W3Pt (Pm-3n), +1% biaxial strain in the (001) plane / vdW-DF-cx / theoretical VBM–CBM gap: 0.0 eV
CuInHf2O6 (R3, rhombohedral) / MACE-MPA-0 (machine-learned potential) / ΔHf: -2.6 eV/atom
Ba2BiBr (R-3m, rhombohedral), (0001) biaxial strain, ε = -3% / DFT-PBEsol / mean atomic volume: 41 Å³/atom
4H-zinc sulfide, uniaxial strain ε = -1% along [1-100] / DFT (r2SCAN) / theoretical lowest direct bandgap: 2.728 eV; vs observed: unstrained ZnS (4H, P63mc): band gap = 3.85 eV
Mg2PbZnS4 (P3m1) / DFT (LDA) / theoretical VBM–CBM gap: 1.2 eV
CsMg3ZnPAs2 (Pmm2, orthorhombic) / GW (G₀W₀@r2SCAN) / theoretical lowest direct bandgap: 2.050 eV / median of the optical transition energies: 5.056 eV
FeCo6Ga3 (P21/m, monoclinic), +3% strain along [100], no Poisson relaxation / DFT-PBEsol / theoretical VBM–CBM gap: 0.0 eV
ordered Ba0.5Ca0.5CoO4 (C2, monoclinic) / DFT (r2SCAN) / Co-site bond length averaged over the 6 nearest neighbours: 1.865 Å